| Compound | Space group | Case | Functional | Remark | Result | experiment |
|---|---|---|---|---|---|---|
| V₁₁Ru(001) surface | Immm | film 18.7 angstroms in thickness | r2SCAN meta-GGA | - | average nearest-neighbour interatomic distance 2.520 Å; height difference between the highest and lowest nuclei in the film 16.70 Å; minimum interatomic distance 2.460 Å | - |
| TaNbN | P3̄m1 | Zr_Nb, 1/8 substitution | r2SCAN meta-GGA | - | substitution energy -0.65 eV | - |
| Zr₂Ti₃Al₃ | F222 | - | r2SCAN meta-GGA | - | D(E) averaged from about 0.4 eV below to about 0.4 eV above E_F 0.970 states/eV per atom; mixing enthalpy with respect to Fmmm Ti₅Al₃ and Fmmm Zr₅Al₃ 6.042 meV atom⁻¹ | - |
| strontium nitride fluoride | - | (001) thin film, about 13 Å thick, with bromine in place of the outermost fluorine | HISS+SOC | - | computed band-gap energy 2.51 eV | - |
| HfTi2ZrO8 | I-4 | - | MACE-MPA-0 (machine-learned potential) | - | average volume per atom 11.0 Å^3/atom | - |
| Ga₅As₃Se₃ | Pmm2 | Ge_As (site 1 of 2), 1/12 substitution | r2SCAN meta-GGA | - | substitution energy 1.37 eV | - |
| NaVO₂F₂ | P2₁ | Ta_V, 1/4 substitution | HSE06 hybrid DFT | - | computed largest energy gap near the Fermi level 4.069 eV; computed electronic gap between occupied and empty levels 4.069 eV | - |
| Ga₄Al₃P₄As₃ | Imm2 | V_Ga⁰ (site 3 of 4), calculated in a cell of 28 atoms | r2SCAN meta-GGA | - | average nearest-neighbor outward relaxation at the defect site -0.081 Å; largest atomic shift in the host crystal 0.115 Å | - |
| SnPt₃Se₈ | P3̄m1 | V_Se⁰ (site 1 of 4), 36-site supercell, all Δμ = 0 relative to the elemental phases | rVV10 | - | formation enthalpy 1.78 eV | - |
| Mo₃Co₂PtAl₂ | Pm | Al_Pt⁰, 32-site supercell, all Δμ = 0 relative to the elemental phases | MACE-MPA-0 (machine-learned potential) | - | formation enthalpy 1.02 eV | - |
| Mg3Zn9Al2 | Immm | (001) surface, 11.7 Å film | HSE06 hybrid DFT | doubtful: it includes the strain energy of another functional's geometry | surface energy per unit area 0.82 J m⁻² | - |
| Fe3Al2 | Fdd2 | (100) surface, 4.3 Å film | HSE06 hybrid DFT | doubtful: the cell's symmetry or starting geometry may have kept it from a lower structure | E_vac − E_F 4.37 eV | - |
| InGa3As4 | Pm | Al substituting for Ga (site 1 of 3), 1 in 12 | HSE06 hybrid DFT | - | computed largest energy gap near the Fermi level 0.899 eV; computed electronic gap between occupied and empty levels 0.899 eV | In0.25Ga0.75As (alloy, F-43m): band gap = 1.18 eV (film, strained on GaAs, optical measurement) |
| Zr₂TaMoC₄ | R3m | - | SevenNet-l3i5 (machine-learned potential) | - | frequency of the lowest Γ-point optical mode (negative values denote imaginary frequencies) 76.42 cm⁻¹ | - |
| RbK₂P(110) surface | Fm3̄m | film 16.8 angstroms in thickness | HSE06 hybrid DFT | - | computed minimum direct band gap 0.857 eV | - |
| CoNi3Ge2Si2 | Amm2 | Ir substituting for Co, 1 in 4 | r2SCAN meta-GGA | - | lattice parameter a 3.275 Å; b 6.278 Å; unit-cell parameter c 9.501 Å; mean dopant–neighbour distance over the 6 closest atoms 2.469 Å; lattice volume change on a per-atom basis 1.556 % | - |
| IrNiAg5 | Cm | - | MACE-MPA-0 (machine-learned potential) | - | ΔH_f 0.28 eV atom⁻¹ | - |
| Mg₂CdZnS₄ | Cm | - | EV93 | - | hole effective mass (harmonic mean over directions) 0.688 m0 | - |
| Na2HgSe2 | I4/mmm | (100) surface, 10.6 Å film | r2SCAN meta-GGA | - | computed minimum direct band gap 0.623 eV | - |
| Mg₂PdAu₄Zn | P4/mmm | - | r2SCAN meta-GGA | - | lattice parameter a 4.215 Å; unit-cell parameter c 7.428 Å | - |
| SnTeS₄ | Pmn2₁ | 2D sheet, N = 4 layers | rVV10 | doubtful | E_vac − E_CBM 5.61 eV | - |
| In₇P₂As₄Sb | P1 | V_As⁰ (site 3 of 4), 42-site supercell, all Δμ = 0 relative to the elemental phases | r2SCAN meta-GGA | doubtful | formation enthalpy 2.87 eV | - |
| D022 tantalum trialuminide | - | Ag_Al (site 1 of 2), 1/27 substitution | r²SCAN+rVV10 | - | D(E) averaged from about 0.4 eV below to about 0.4 eV above E_F 0.225 states/eV per atom | - |
| La₈GeSe₄S₃ | R3̄m | Geᵢ⁰, calculated in a cell of 32 atoms | r²SCAN+D3(BJ) | - | D(E) averaged from about 0.4 eV below to about 0.4 eV above E_F 0.444 states/eV per atom | - |
| SnSi₅C₂Ge₄ | P1 | - | BEEF-vdW | - | D(E) averaged from about 0.4 eV below to about 0.4 eV above E_F 0.183 states/eV per atom | - |
| L12 MnPt₃(311) surface | - | film 5.8 angstroms in thickness | DFT-LDA | - | E_vac − E_F 5.20 eV | - |
| Sc₇Cl₁₂ | R3̄ | Al_Sc (6-fold site), 1/14 substitution | DFT (PBEsol) | - | D(E) averaged from about 0.4 eV below to about 0.4 eV above E_F 0.684 states/eV per atom | - |
| Si₃CGe₂ | Imm2 | V_C⁰, calculated in a cell of 30 atoms | r2SCAN meta-GGA | - | average nearest-neighbor outward relaxation at the defect site -0.076 Å; largest atomic shift in the host crystal 0.480 Å | - |
| SrLaSi₃(100) surface | Cmcm | film 9.0 angstroms in thickness | DFT (PBEsol) | - | E_vac − E_F 3.50 eV | - |
| Mg2Hf3TiO10 | Cm | - | DFT (PBEsol) | - | ΔH_f -3.34 eV atom⁻¹ | - |
| AsSBr | P21/m | - | TASK | - | hole effective mass (harmonic mean over directions) 1.238 m0 | - |
| MnBiO4 | I41/amd | - | PBEsol+SOC | - | max. atomic spin moment m_s 1.632 μ_B; largest orbital moment magnitude on any atom 0.054 μ_B | - |